We ran r2SCAN+SOC on the (1 1 0) surface plane of W-Ir-Ga compound WIr₂Ga [P4/mmm] (8.0 Å thick layer) and found that its D(E) averaged from about 0.2 eV below to about 0.2 eV above EF is 0.612 states/eV per atom.
When the palladium platinum antimonide PdPt₂Sb₂ [R3̄m] is calculated with r2SCAN, the D(E) averaged from about 0.2 eV below to about 0.2 eV above EF is 0.356 states/eV per atom.
When LaAu2In2 [I4/mmm] is calculated with PBEsol, the D(E) averaged from about 0.2 eV below to about 0.2 eV above EF is 0.524 states/eV per atom, the Hill shear modulus is 23.13 GPa, the isotropic Young's modulus in the Voigt–Reuss–Hill (VRH) scheme is 63.97 GPa, the elastic stiffness constant C11 is 107.9 GPa, the elastic stiffness constant C12 is 77.21 GPa and the elastic stiffness constant C13 is 81.44 GPa.
We ran TM on the zirconium nitride Zr₃N₂ [Immm] and found that its D(E) averaged from about 0.2 eV below to about 0.2 eV above EF is 0.415 states/eV per atom.
When the (001) surface of Ca4YSe5 [I4/mmm] (14.6 Å film) is calculated with r2SCAN, the D(E) averaged from about 0.2 eV below to about 0.2 eV above EF is 0.160 states/eV per atom.
We ran r2SCAN on the Rh-Ni compound Rh₈Ni [I4/mmm] and found that its D(E) averaged from about 0.2 eV below to about 0.2 eV above EF is 1.513 states/eV per atom.
When the (1 1 0) surface plane of Fe-Co-Al compound FeCo₄Al₃ [P4/mmm] (4.0 Å thick layer) is calculated with HSE06, the D(E) averaged from about 0.2 eV below to about 0.2 eV above EF is 0.275 states/eV per atom, the spin polarization around the Fermi energy is 15.03 % and the highest spin magnetic moment among all atomic sites is 3.286 μB.
When the Sr-Ca-Mg compound Sr₂CaMg₃ [P4/mmm] is calculated with HSEsol, the D(E) averaged from about 0.2 eV below to about 0.2 eV above EF is 0.752 states/eV per atom.